First-principles data

Calculations on Sr2Pd4Sb3As (P-4m2) with DFT (r2SCAN) yield an intraband plasma frequency of 3.95 eV, a root-mean-square Fermi velocity of 5.63 ×10⁵ m/s, a product of resistivity and mean free path of 19.9 ×10⁻¹⁶ Ω m², a lowest plasma frequency ωp of 2.20 eV, a highest plasma frequency ωp in any direction of 4.59 eV and a resistivity–mean free path product along the best axis of 15.1 ×10⁻¹⁶ Ω m².
Calculations on orthorhombic NaSF5 (No. 62) with DFT (r2SCAN) yield a magnitude of the S quadrupole coupling constant of 23.9 MHz and a highest nuclear quadrupole resonance frequency of sulfur of 11.9 MHz.